r2SCAN meta-GGA predicts that vacancy-assisted Na migration in iridium monosilicide (Pnma) (Si-site species + V_Si pair, cell setting with b < a < c) has a Bader charge of Na (in the lowest state) of 0.80 e, a magnetic moment of Na (in the lowest state) of 0 μB, a relaxation volume (in the lowest state) of -0.2 Å³, a shortest Na-Ir distance (in the lowest state) of 2.66 Å and a shortest Na-Si distance (in the lowest state) of 3.05 Å.
r2SCAN meta-GGA predicts that Na in an interstitial position in Ta₅N₆ (tantalum nitride) (P6₃/mcm) has a Bader charge of Na of 0.82 e, a magnetic moment of Na of 0 μB, a relaxation volume of 5.8 Å³ and a shortest Na-N distance of 2.21 Å.
r2SCAN meta-GGA gives Na migration by the vacancy mechanism in NbN (P-6m2) (on Nb's site, paired with a vacancy of Nb) (remark: a structure wasn't relaxed in its final electronic state) a Bader charge of Na (at the transition state) of 0.78 e, a magnetic moment of Na (at the transition state) of 0.04 μB, a relaxation volume (at the transition state) of -4.7 Å³, a shortest Na-N distance (at the transition state) of 2.18 Å and a shortest Na-Nb distance (at the transition state) of 2.48 Å.
r2SCAN meta-GGA predicts that vacancy-assisted Na migration in Nb₄N₃ (niobium nitride) (I4/mmm) (replacing niobium, with a niobium-site vacancy as its partner) has a Bader charge of Na (at the transition state) of 0.80 e, a magnetic moment of Na (at the transition state) of 0 μB, a relaxation volume (at the transition state) of -1.3 Å³, a shortest Na-N distance (at the transition state) of 2.23 Å and a shortest Na-Nb distance (at the transition state) of 2.81 Å.
r2SCAN meta-GGA gives an Na atom inserted into amorphous HfSiO₄ (q = +1, average of the lowest-energy sites of the cells) (remark: a learned potential made the glass) a Bader charge of Na of 0.91 e and a net spin moment of 0.0 μB.
r2SCAN meta-GGA predicts that Na on Zr's site in amorphous Ni50Zr50 (mean over sites) (remark: a learned potential made the glass) has a Bader charge of Na of 0.72 e, a Bader volume of Na of 7.8 Å³, a magnetic moment of Na of 0 μB and a distance from Na to its nearest atom of 2.67 Å.
r2SCAN meta-GGA predicts that vacancy-assisted Na migration in tantalum nitride (P6̄2m) (replacing tantalum, with a tantalum-site vacancy as its partner) has a Bader charge of Na (in the lowest state) of 0.82 e, a magnetic moment of Na (in the lowest state) of 0 μB, a relaxation volume (in the lowest state) of -2.2 Å³, a shortest Na-N distance (in the lowest state) of 2.24 Å and a shortest Na-Ta distance (in the lowest state) of 2.87 Å.